First-principles data

crystal; symmetry; functional; result
IrPt; P4/nmm; r2SCAN; DOS at the Fermi level 0.95 per eV per atom
Y3Rh9Sn3Ge2; P-62m; r2SCAN; "L* 78; CIELAB a* (+ red, − green) 1; b* (CIELAB color) 6; chroma C* 6"
BaZn3Al4; P4/mmm; r2SCAN; "Re ε_r at 633 nm wavelength 0.00; optical dielectric constant (imaginary part, 633 nm) 29"
PdZn4; Cmmm; r2SCAN; "Pd 4d contribution to N(E_F) in states per eV per Pd atom 0.17; Zn 3d contribution to N(E_F) in states per eV per Zn atom 0.005"
Sr3Mg2Pd4; C2/m; r2SCAN; "Sr 4d contribution to N(E_F) in states per eV per Sr atom 0.54; Pd 4d contribution to N(E_F) in states per eV per Pd atom 0.16"
Bi14MoO24; I4/m; HSE06; calculated energy band gap 0.6 eV
Th2Pt3CuAl4; P-4m2; r2SCAN; magnetic moment per atom 0.0 μ_B/atom
CsPbMn2Cl8; P-3; r²SCAN+U+rVV10; "Mn-projected spin moment magnitude from a calculation with spin-orbit coupling 4.18 μ_B; spin contribution to the total magnetic moment with SOC 9.00 μB per formula unit"